PBEsol ΔSCF on r²SCAN+rVV10 geometries predicts that a C atom (bonded to 3 H and C; one of 2 alike) of intact adsorbed tricarbonyl(2,3-dimethylbutadiene)ruthenium on clean W(110) (surface coverage 0.88 nm⁻²) (remark: its lab check passed, but had no case like this; at best metastable, as a reacted form is lower; a charge-transfer final state, so the main line may lie higher) has a core-level C 1s binding energy (from the Fermi level, calibrated to one measured line) of 285.04 eV.

HSE06 ΔSCF on r²SCAN+rVV10 geometries predicts that a surface O atom (bonded to H and Si; 0.8 Å below the adsorbate-free surface's top heavy atom) beside reacted acetylacetone (enol) (split into C5H7O2 (on Si) and H (on O)) on dried amorphous SiO2, with strained, exposed Si and 1.4 free OH per nm² (coverage 0.69 per nm²) (remark: its lab check passed, but had no case like this; one small patch, and a learned potential made the glass; the surface is metastable, as it has a lower form; other products may be lower) has a core-level O 1s binding energy (from the vacuum level of the adsorbate-free surface, calibrated to one measured line) of 538.36 eV and a core-level O 1s binding-energy shift (relative to the substrate's own line) of 0.20 eV.

ωB97M-V/SMD//B3LYP-D4 with 12 explicit outer waters plus a DLPNO-CCSD(T) correction found without them gives the ligand-exchange equilibrium [VO2(OH)2]⁻ + C6H6O2 ⇌ [VO2(C6H5O2)(OH)]⁻ + H2O in water (ligand, in any protonation state: catecholate) (remark: not checked against measurements, and ωB97M-V/SMD's mean absolute error on binding constants is 1.8 log units; a large T1 diagnostic) a log10 of the equilibrium constant at 25 °C of 0.4.

DFT (r2SCAN) predicts that the N_{i} defect in monoclinic HfO2 (N↑ − N↓ equivalent to 1 μB at q = +2 and 0 μB at q = +1) (remark: the host also self-traps holes; such energies were too low in their lab check) has a vertical photoionization energy (hole release from charge +2) of 3.19 eV.

r²SCAN on r²SCAN+rVV10 geometries predicts that 2H-MoSe2 (P63/mmc) with As on 2.08% of the Se sites (6.7×10²⁰ cm⁻³) (bulk layered crystal, periodic array of neutral dopants, at the undoped r2SCAN+rVV10 lattice, no spin-orbit coupling) (remark: the same calculation in HSE06 missed its lab check) has an optical effective mass (undoped host with as many holes in rigid bands) of 1.00 m_e and a unscreened plasma energy (undoped host with as many holes in rigid bands) of 0.963 eV.

scalar-relativistic CCSD(T) gives a pair of neutral Sc and I atoms in vacuum (most stable electronic state found, E = 0 for the dissociated atoms) (remark: not checked against measurements; less sure, as one determinant describes the pair poorly) an interaction energy (0.45 Å apart) of 2532.7 eV and an interaction energy (2.4 Å apart) of -2.920 eV.

r²SCAN+rVV10 predicts that one Pd adatom on free-standing monolayer 1T-PtSe2 with one Pt vacancy (as adsorbed, incident from above) has a Bader charge of Pd of 0.13 e, a Hirshfeld moment of Pd of 0.00 μB, a net spin moment of 0 μB and a shortest Pd-Se distance of 2.42 Å.

HSE06 on r²SCAN geometries gives an O atom (neighbours Ga at 1.82 Å (which has 4 O), Ga at 1.87 Å (3 O), Ga at 2.03 Å (5 O); 3.07 Å from the defect) at an O vacancy (charge +1; the missing O was bonded to 3 Ga; nearest metals Ga at 1.7 Å, Ga at 1.9 Å, Ga at 2.3 Å, In at 3.5 Å and Ga at 3.7 Å) in amorphous indium-gallium oxide (1:5 In:Ga) (remark: a learned potential made the glass; this form is never the stable one in HSE06) a net s spin on the atom (in its PAW sphere) of 0.003 electrons and a net p spin on the atom (in its PAW sphere) of 0.063 electrons.

r²SCAN+rVV10 on rev-vdW-DF2 geometries predicts that an ordered monolayer of the phosphonic acid C4H11O3P (R-PO(OH)2 → RPO3H* + ½ H2, R = butyl) on bare TiN(100) (3.74 molecules per nm², 1 per cell) (remark: not checked against measurements) has a reaction energy per molecule (from the uncoated surface and the gas, negative if favourable) of -3.64 eV and a work function of the uncoated surface of 2.79 eV.

ωB97X-D3(BJ) gives gaseous SnF(NH2) (name: amidofluorotin) a Hirshfeld charge on the Sn atom of 0.49 e, a Hirshfeld charge on the F atom of -0.34 e and a Hirshfeld charge on the amido ligand of -0.15 e.

DFT (PBEsol) predicts that antipolar orthorhombic (Pbca) ZrO2 with Y on 6.25% of the cation sites and compensating vacancies on 1.56% of the O sites (clamped to the polar phase's (001) plane at -3% biaxial strain, in its own lowest orientation, one quasi-random Zr30Y2O63 cell) (remark: not checked against measurements) has a shortest edge of the pseudocubic cell of 4.914 Å, a middle edge of the pseudocubic cell of 5.107 Å and a longest edge of the pseudocubic cell of 5.310 Å.

DFT (PBEsol) gives perovskite BaTiO3:Ca (1 Ca_Ba per 8 f.u.) (stress-free, space group Cm, pseudocubic axes a ≤ b ≤ c, single domain at 0 K and fixed strain) (remark: the same calculation in r2SCAN+rVV10 missed its lab check; functionals give different space groups; seems to include a switch that may be irreversible; the cell is polar, so this may be a frozen ferroelectric's response) a permittivity between fields of ±1 MV/cm (along b) of 260, a polarization induced by 1 MV/cm (along b, in the stiffer sense) of 7.38 μC/cm², an energy density stored at 1 MV/cm (along b, in the stiffer sense) of 3.35 J/cm³, a polarization induced by 1 MV/cm (along b, in the softer sense) of 38.48 μC/cm² and an energy density stored at 1 MV/cm (along b, in the softer sense) of 5.92 J/cm³.

r²SCAN + T-matrix and Boltzmann transport gives the Ta_{Si} defect in zincblende Ge0.5Si0.5 (ordered model, q = +1, Ta relaxed off-site, interstitial–vacancy-like geometry, without phonon–carrier scattering, n_def = 1×10²⁰ cm⁻³) (remark: this method missed its lab check on dopants that give free carriers; the real, disordered material conducts heat much less well) a reduction of the lattice thermal conductivity at 300 K of 78 % and an added thermal resistivity at 300 K of 28 m K/kW.

LAK on r²SCAN geometries predicts that a Zn atom (bonded to 3 O; to 4 O without the defect; 1.77 Å from the defect) at an O vacancy (charge 0; the missing O was bonded to 2 In and 2 Zn; nearest metals In at 1.4 Å, Zn at 1.8 Å, Zn at 2.6 Å, In at 2.6 Å and Zn at 3.1 Å) in amorphous InGaZnO_x (In/Ga/Zn molar ratio 5/1/3) (remark: such values missed their lab check; a learned potential made the glass) has a quadrupole coupling C_Q of ⁶⁷Zn of -6.9 MHz.

LAK predicts that Hf2Ni2Sn (space group No. 136) (r2SCAN-relaxed structure) has a ballistic conductance per area (across the (001) plane) of 0.290 ×10¹⁵ S/m², a ballistic conductance per area (across the (100) plane) of 0.225 ×10¹⁵ S/m², a ballistic conductance per area (across the (110) plane) of 0.215 ×10¹⁵ S/m², a ballistic conductance per area (across the (101) plane) of 0.269 ×10¹⁵ S/m² and a ballistic conductance per area (across the (111) plane) of 0.258 ×10¹⁵ S/m².

PBE0-D4//rev-vdW-DF2 gives solid In(hfac)3 (molecular solid in P21/c, primitive cell of 4 formula units, assumed to pack like the corresponding chromium compound) (remark: the same calculation in rev-vdW-DF2 missed its lab check on differences between like compounds) a static sublimation energy (no vibrations) of 106.7 kJ/mol, a sublimation enthalpy at 298 K (estimated as the static energy minus 2RT) of 101.7 kJ/mol and a D4 dispersion part of the static sublimation energy of 127.6 kJ/mol.